Computed values

formula, system, theory, remark, quadrupole coupling C_Q of ¹⁷O [MHz], field-gradient asymmetry η
a-InGaZnO4 (cooling rate 270 K/ps), "O atom (bonded to 1 Ga and 3 Zn; 2.56 Å from the defect) at an O vacancy (charge +2; the missing O was bonded to 1 In, 1 Ga and 1 Zn; nearest metals Zn at 1.7 Å, In at 2.1 Å, Ga at 2.9 Å, Zn at 3.2 Å and Zn at 3.5 Å)", r2SCAN, such values missed their lab check; a learned potential made the glass; includes a lasting rearrangement of the glass, 1.36, 0.72